When an isolated Au adatom at the A-type step (square microfacet) of Ru(0001) is calculated with r²SCAN+rVV10 (remark: this method missed its lab check on barriers; the slab's magnetism may be an artefact), the activation energy for adatom hopping on the upper terrace is 0.108 eV, the step-edge crossing barrier for a downward hop, referenced to the adatom at the upper edge is 0.305 eV and the Ehrlich–Schwoebel barrier for hopping (step-descent saddle energy minus terrace saddle energy) is 0.167 eV.

When an isolated Hf adatom at the A-type step (square microfacet) of Ir(111) is calculated with r²SCAN+rVV10 (remark: this method missed its lab check on barriers), the activation energy for adatom hopping on the upper terrace is 0.450 eV, the migration barrier along the step bottom, by hopping is 0.676 eV, the step-edge crossing barrier for a downward hop, referenced to the adatom at the upper edge is 0.969 eV, the Ehrlich–Schwoebel barrier for hopping (step-descent saddle energy minus terrace saddle energy) is 0.730 eV, the interlayer diffusion barrier by the exchange (push-out) mechanism, from the upper step edge is 0.743 eV and the ΔE_ES for the exchange mechanism, E_TS(descent) − E_TS(terrace) is 0.504 eV.

When isolated Mo(ads) at step B (triangular microfacet) of Os(0001) is calculated with r²SCAN+rVV10 (remark: this method missed its lab check on barriers), the activation energy for adatom hopping on the upper terrace is 0.679 eV, the migration barrier along the step bottom, by hopping is 0.789 eV, the step-edge crossing barrier for a downward hop, referenced to the adatom at the upper edge is 0.723 eV, the Ehrlich–Schwoebel barrier for hopping (step-descent saddle energy minus terrace saddle energy) is 0.246 eV, the interlayer diffusion barrier by the exchange (push-out) mechanism, from the upper step edge is 1.076 eV and the ΔE_ES for the exchange mechanism, E_TS(descent) − E_TS(terrace) is 0.598 eV.

When isolated Cr(ads) at step B (triangular microfacet) of Au(111) is calculated with r²SCAN+rVV10 (remark: this method missed its lab check on barriers), the activation energy for adatom hopping on the upper terrace is 0.048 eV, the migration barrier along the step bottom, by hopping is 0.308 eV, the step-edge crossing barrier for a downward hop, referenced to the adatom at the upper edge is 0.379 eV, the Ehrlich–Schwoebel barrier for hopping (step-descent saddle energy minus terrace saddle energy) is 0.329 eV, the interlayer diffusion barrier by the exchange (push-out) mechanism, from the upper step edge is 0.119 eV and the ΔE_ES for the exchange mechanism, E_TS(descent) − E_TS(terrace) is 0.069 eV.

We ran PBEsol on an isolated Ni adatom at the A-type step (square microfacet) of Ag(111) (remark: the same calculation in r2SCAN+rVV10 missed its lab check on barriers; functionals disagree on its spin) and found that its activation energy for adatom hopping on the upper terrace is 0.083 eV, its migration barrier along the step bottom, by hopping is 0.558 eV, its step-edge crossing barrier for a downward hop, referenced to the adatom at the upper edge is 0.729 eV, its Ehrlich–Schwoebel barrier for hopping (step-descent saddle energy minus terrace saddle energy) is 0.634 eV, its interlayer diffusion barrier by the exchange (push-out) mechanism, from the upper step edge is 0.207 eV and its ΔE_ES for the exchange mechanism, E_TS(descent) − E_TS(terrace) is 0.112 eV.

We ran RPBE on a single Ni adatom at a close-packed step of Ni(100) (remark: the same calculation in r2SCAN+rVV10 missed its lab check on barriers) and found that its activation energy for adatom hopping on the upper terrace is 0.713 eV, its migration barrier along the step bottom, by hopping is 0.404 eV, its step-edge crossing barrier for a downward hop, referenced to the adatom at the upper edge is 0.970 eV, its Ehrlich–Schwoebel barrier for hopping (step-descent saddle energy minus terrace saddle energy) is 0.268 eV, its interlayer diffusion barrier by the exchange (push-out) mechanism, from the upper step edge is 0.816 eV and its ΔE_ES for the exchange mechanism, E_TS(descent) − E_TS(terrace) is 0.113 eV.

We ran r²SCAN+rVV10 on isolated Ag(ads) at step B (triangular microfacet) of Re(0001) (remark: this method missed its lab check on barriers) and found that its activation energy for adatom hopping on the upper terrace is 0.091 eV, its migration barrier along the step bottom, by hopping is 0.380 eV, its step-edge crossing barrier for a downward hop, referenced to the adatom at the upper edge is 0.309 eV and its Ehrlich–Schwoebel barrier for hopping (step-descent saddle energy minus terrace saddle energy) is 0.275 eV.

When isolated Cr(ads) at step B (triangular microfacet) of Rh(111) is calculated with PBEsol (remark: the same calculation in r2SCAN+rVV10 missed its lab check on barriers; the search for paths was incomplete; a saddle lies slightly off the traced path), the activation energy for adatom hopping on the upper terrace is 0.179 eV, the migration barrier along the step bottom, by hopping is 0.261 eV, the step-edge crossing barrier for a downward hop, referenced to the adatom at the upper edge is 0.546 eV, the Ehrlich–Schwoebel barrier for hopping (step-descent saddle energy minus terrace saddle energy) is 0.462 eV, the interlayer diffusion barrier by the exchange (push-out) mechanism, from the upper step edge is 0.199 eV and the ΔE_ES for the exchange mechanism, E_TS(descent) − E_TS(terrace) is 0.115 eV.

We ran r²SCAN+rVV10 on isolated Ru(ads) at step B (triangular microfacet) of Pd(111) (remark: this method missed its lab check on barriers; the adatom is metastable, as it's lower once it enters or rearranges the surface; the slab's magnetism may be an artefact) and found that its activation energy for adatom hopping on the upper terrace is 0.103 eV, its migration barrier along the step bottom, by hopping is 0.570 eV, its step-edge crossing barrier for a downward hop, referenced to the adatom at the upper edge is 0.641 eV, its Ehrlich–Schwoebel barrier for hopping (step-descent saddle energy minus terrace saddle energy) is 0.787 eV, its interlayer diffusion barrier by the exchange (push-out) mechanism, from the upper step edge is 0.006 eV and its ΔE_ES for the exchange mechanism, E_TS(descent) − E_TS(terrace) is 0.151 eV.

When isolated Rh(ads) at step B (triangular microfacet) of Pt(111) is calculated with RPBE (remark: the same calculation in r2SCAN+rVV10 missed its lab check on barriers; functionals disagree on its spin), the activation energy for adatom hopping on the upper terrace is 0.239 eV, the migration barrier along the step bottom, by hopping is 0.419 eV, the step-edge crossing barrier for a downward hop, referenced to the adatom at the upper edge is 0.616 eV, the Ehrlich–Schwoebel barrier for hopping (step-descent saddle energy minus terrace saddle energy) is 0.211 eV, the interlayer diffusion barrier by the exchange (push-out) mechanism, from the upper step edge is 0.566 eV and the ΔE_ES for the exchange mechanism, E_TS(descent) − E_TS(terrace) is 0.161 eV.

When a single Bi atom adsorbed at a close-packed step of Mo(110) is calculated with PBEsol (remark: the same calculation in r2SCAN+rVV10 missed its lab check on barriers), the activation energy for adatom hopping on the upper terrace is 0.513 eV, the migration barrier along the step bottom, by hopping is 0.409 eV, the step-edge crossing barrier for a downward hop, referenced to the adatom at the upper edge is 0.832 eV, the Ehrlich–Schwoebel barrier for hopping (step-descent saddle energy minus terrace saddle energy) is 0.568 eV, the interlayer diffusion barrier by the exchange (push-out) mechanism, from the upper step edge is 1.039 eV and the ΔE_ES for the exchange mechanism, E_TS(descent) − E_TS(terrace) is 0.774 eV.

We ran r²SCAN+rVV10 on isolated Bi(ads) at step B (triangular microfacet) of Hf(0001) (remark: this method missed its lab check on barriers; the slab's magnetism may be an artefact) and found that its activation energy for adatom hopping on the upper terrace is 0.112 eV, its migration barrier along the step bottom, by hopping is 0.386 eV, its step-edge crossing barrier for a downward hop, referenced to the adatom at the upper edge is 0.664 eV, its Ehrlich–Schwoebel barrier for hopping (step-descent saddle energy minus terrace saddle energy) is 0.630 eV, its interlayer diffusion barrier by the exchange (push-out) mechanism, from the upper step edge is 0.204 eV and its ΔE_ES for the exchange mechanism, E_TS(descent) − E_TS(terrace) is 0.170 eV.

We ran RPBE on a single Al adatom at a B-type step on Al(111) with W in every other edge site (remark: the same calculation in r2SCAN+rVV10 missed its lab check on barriers; the added element's arrangement is assumed) and found that its activation energy for adatom hopping on the upper terrace is 0.006 eV, its migration barrier along the step bottom, by hopping is 0.900 eV, its step-edge crossing barrier for a downward hop, referenced to the adatom at the upper edge is 0.075 eV and its Ehrlich–Schwoebel barrier for hopping (step-descent saddle energy minus terrace saddle energy) is -0.365 eV.

When isolated Co(ads) at step B (triangular microfacet) of Zn(0001) is calculated with PBEsol (remark: the same calculation in r2SCAN+rVV10 missed its lab check on barriers; the adatom is metastable, as it's lower once it enters or rearranges the surface; probably depends on the cell's size), the activation energy for adatom hopping on the upper terrace is 0.395 eV.

When an isolated Al adatom at the A-type step (square microfacet) of Zr(0001) is calculated with RPBE (remark: the same calculation in r2SCAN+rVV10 missed its lab check on barriers; the program warned about an electronic state; the slab's magnetism may be an artefact), the activation energy for adatom hopping on the upper terrace is 0.121 eV, the step-edge crossing barrier for a downward hop, referenced to the adatom at the upper edge is 1.090 eV and the interlayer diffusion barrier by the exchange (push-out) mechanism, from the upper step edge is 0.169 eV.